Computed values

Task: estimate the DFT-PBEsol result for YTiF6 [Fm-3m].
Answer: lowest optical phonon at the zone centre (negative if imaginary) 35.83 cm⁻¹

Q: What does PBEsol+SOC give for trigonal manganese iron hafnium antimonide (MnFe₂Hf₃Sb₆) [P-31m]?
A: The calculated band gap is 0.0 eV.

Q: What does DFT (LDA) give for tetragonal Lu₃Ni₂Au intermetallic [P4/mmm] (remark: doubtful: it includes the strain energy of another functional's geometry)?
A: The formation energy is -0.6 eV/atom.

Task: estimate the PET-OMAD-S (machine-learned potential) result for tetragonal MgWRh₂ intermetallic [P4/mmm] (ε_biax = +4.5% in the (100) plane, all other strains zero) (remark: without LO-TO splitting).
Answer: highest zone-center phonon 218 cm-1

Task: estimate the DFT-r2SCAN result for monoclinic Au₂Cu₂O₄PbSn [C2].
Answer: formation energy -0.7 eV/atom

Q: What does DFT-r2SCAN give for hexagonal magnesium palladium aluminum germanide (Mg₃PdAl₃Ge₂) [P-62m]?
A: The resistivity at 300 K is 13 μΩ cm.

Task: estimate the DFT-r2SCAN result for orthorhombic ordered Sn₀.₇₅Si₀.₂₅O₂ [Cmmm].
Answer: lattice constant a 6.521 Å, lattice constant b 6.535 Å, lattice constant c 6.167 Å, density 6.473 g/cm³ and mean distance to the nearest neighbour 1.906 Å

Q: What does DFT-HSE06 give for PtPd2Cd [P4/mmm]?
A: The calculated band gap is 0.0 eV.